PuY2Na3Te6 (C2/m) by r2SCAN+rVV10 => formation energy from the elements -1.51 eV per atom
SnGa3Ba4 (Pmm2) by r2SCAN meta-GGA => formation energy from the elements -0.55 eV per atom
Pd7ZrSb2 (I4/mmm) by r2SCAN meta-GGA => formation energy from the elements -0.57 eV per atom
In2Y3Ca (Pmma) by r2SCAN meta-GGA => formation energy from the elements -0.51 eV per atom
CuLiKBr3 (C2/m) by r2SCAN+rVV10 => formation energy from the elements -1.26 eV per atom
La5In2Ge2 (Cmce) by r2SCAN meta-GGA => formation energy from the elements -0.72 eV per atom
Pt3TaMg2Sb3 (Cc) by r2SCAN meta-GGA => formation energy from the elements -0.74 eV per atom
Cd2NaRbCl6 (C2/c) by r2SCAN+rVV10 => formation energy from the elements -1.66 eV per atom
SnCs2Te2Se (C2/m) by r2SCAN+rVV10 => formation energy from the elements -0.96 eV per atom
Ta2TiSi (Cmcm) by r2SCAN meta-GGA => formation energy from the elements -0.42 eV per atom
Na2Pu2O7 (P21/m) by r2SCAN+U => formation energy from the elements -2.55 eV per atom
Y2Te3 (C2/c) by r2SCAN+rVV10 => formation energy from the elements -1.65 eV per atom
UMgRbTe3 (P21/m) by r2SCAN+rVV10 => formation energy from the elements -1.14 eV per atom
Co3NiSe8 (C2/m) by r2SCAN+rVV10 => formation energy from the elements -0.33 eV per atom
ordered Ta7W0.5Mo0.5 (P4/mmm) by r2SCAN meta-GGA => formation energy from the elements -0.03 eV per atom
Ga2In3Mg8 (Cmmm) by r2SCAN meta-GGA => formation energy from the elements -0.10 eV per atom